orthorhombic lead magnesium tin telluride PbMgSnTe3 (space group Imm2)
functional: mBEEF
formation enthalpy: -0.49 eV/atom

epsilon-Au3In, -3% uniaxial strain parallel to [001]
functional: r2SCAN
remark: doubtful: the k-mesh, or the interpolation on it, may be too coarse
energy difference ΔE with respect to the unstrained lattice: 3.408 meV per atom
uniaxial stress (+ tensile, − compressive): -1.469 GPa

orthorhombic Ru-Pt-Ni compound Ru2PtNi (space group Cmmm), biaxial ε_∥ = +0.8%, (100) plane
functional: PBEsol
total EPC strength λ: 0.658
conduction-electron mean free path at room temperature: 3.360 nm

orthorhombic Ta-Ru compound Ta2Ru (space group Fmmm)
functional: r2SCAN
lattice parameter a: 4.495 Å
b-axis lattice constant: 4.496 Å
cell length c: 9.782 Å
mass density: 15.56 g/cm3
mean distance to the closest neighbouring atom: 2.755 Å
avg. distance from Ta to its 14 NNs: 2.964 Å